First-principles data

When Mo2Cr intermetallic (P-3m1) is calculated with SOGGA, the V/N is 14.0 Å³/atom.

When FeCoNi4 (Pm) is calculated with MACE-MPA-0 (machine-learned potential), the V/N is 11.1 Å³/atom.

When Ta3WRu2 intermetallic (P4/mmm) is calculated with r²SCAN, the V/N is 16.1 Å³/atom.

When ordered Sn0.2Ge0.8Se0.6Te0.4 (I4mm) is calculated with PET-MAD-S 1.6 (machine-learned potential), the V/N is 25.9 Å³/atom.